First-principles data

Formula; Symmetry; System; Theory; Remark; Marcus capture barrier (hole capture at charge -1) [eV]
beta-Ga2O3; C2/m; Hg on Ga's site, on the Ga site with 6 O neighbours at a mean 2.00 Å, net spin 1 μB at charge 0 and 0 μB at charge -1; HISS; "the host also self-traps holes; such barriers missed their lab check, and real ones can be far lower"; 0.20